{"formula": "Y6MgRu2", "sg": "Immm", "xc": "r2SCAN", "K_0 [GPa]": 58}